{"formula": "V2GeO", "sg": "R3m, no. 160", "xc": "DFT-PBEsol", "remark": "without LO-TO splitting", "highest optical phonon frequency at Γ [cm⁻¹]": 497}
{"formula": "Cd3Hg2Zn2Se7", "sg": "R3m", "xc": "hybrid DFT (HSE06)", "theoretical smallest direct gap [eV]": 0.836}
{"formula": "InCdCa2", "sg": "P4/mmm, no. 123", "xc": "PET-OMat-S (machine-learned potential)", "enthalpy of formation [eV/atom]": -0.43}
{"formula": "MgZn2O3", "sg": "I4/mmm", "case": "+1.5% biaxial strain in the (001) plane", "xc": "PET-MAD-S 1.6 (machine-learned potential)", "cell volume per atom [A^3/atom]": 9.7}